{"compound": "YRu2Ga2B", "space_group": "P4/mmm, No. 123", "system": "Au_Ru, 1/8 substitution", "method": "r²SCAN+rVV10", "average DOS within approximately ±0.4 eV of the Fermi level [states/eV per atom]": 0.365}